With r2SCAN, we obtain for VRu3C (Pm-3m) a net magnetization of 0.16 Bohr magnetons per atom.
With PBE, we obtain for TaWNi (P4/nmm) a net magnetization of 0.00 Bohr magnetons per atom.
Calculations on Cs₂MnFeCl₆ (C2/m, monoclinic) with r2SCAN+rVV10 yield a net magnetization of 0.50 Bohr magnetons per atom.
With r2SCAN+rVV10, we obtain for VOsSb (F4̄3m, cubic) a net magnetization of 0.00 Bohr magnetons per atom.
Calculations on PrMn₂SiC (Cmcm, orthorhombic) with PBE (remark: 4f moments left out) yield a net magnetization of 0.58 Bohr magnetons per atom.
Calculations on Lu5CuPb3 (P63/mcm) with r2SCAN yield a net magnetization of 0.00 Bohr magnetons per atom.
With r2SCAN, we obtain for SrYbO₂ (R3̄m, rhombohedral) a net magnetization of 0.00 Bohr magnetons per atom.
With r2SCAN, we obtain for RbOH (Ima2, orthorhombic) a net magnetization of 0.00 Bohr magnetons per atom.
Calculations on GdTh₂OsSb₂ (P6₃/mmc, hexagonal) with r2SCAN+rVV10 yield a net magnetization of 1.30 Bohr magnetons per atom.
Calculations on EuAuGe (P63/mmc) with r2SCAN yield a net magnetization of 0.00 Bohr magnetons per atom.
With r2SCAN+D4, we obtain for AgGeI₃ (P3m1, trigonal) a net magnetization of 0.00 Bohr magnetons per atom.
With PBE, we obtain for GdYN₂ (R3̄m, rhombohedral) a net magnetization of 1.75 Bohr magnetons per atom.
Calculations on PbLuAgF6 (P-6) with HSE06 yield a net magnetization of 0.00 Bohr magnetons per atom.
Calculations on RbCuAlF₆ (P4mm, tetragonal) with r2SCAN yield a net magnetization of 0.00 Bohr magnetons per atom.
Calculations on Al₂IrO₆ (P3̄1m, trigonal) with r2SCAN yield a net magnetization of 0.00 Bohr magnetons per atom.
Calculations on UZrO₄Cl₂ (Amm2, orthorhombic) with r2SCAN+rVV10 yield a net magnetization of 0.00 Bohr magnetons per atom.
With r2SCAN, we obtain for LaNiBi₂ (P2₁/m, monoclinic) a net magnetization of 0.00 Bohr magnetons per atom.
With r2SCAN, we obtain for Li₂P₂S₆ (Pnnm, orthorhombic) a net magnetization of 0.00 Bohr magnetons per atom.
Calculations on NaSrRu₂O₆ (I4/mmm, tetragonal) with r2SCAN yield a net magnetization of 0.50 Bohr magnetons per atom.
Calculations on Gd₂NCl₂ (P3̄m1, trigonal) with r2SCAN+rVV10 (remark: the magnetic order is undecided) yield a net magnetization of 2.91 Bohr magnetons per atom.
Calculations on Sr₇P₂N₈ (Cmce, orthorhombic) with r2SCAN yield a net magnetization of 0.00 Bohr magnetons per atom.
With r2SCAN, we obtain for Th₂Re₃Mn (P6₃/mmc, hexagonal) a net magnetization of 0.00 Bohr magnetons per atom.
Calculations on YPtAs (F4̄3m, cubic) with r2SCAN yield a net magnetization of 0.00 Bohr magnetons per atom.
Calculations on La5Ni2Te2 (Cmcm) with PBE yield a net magnetization of 0.00 Bohr magnetons per atom.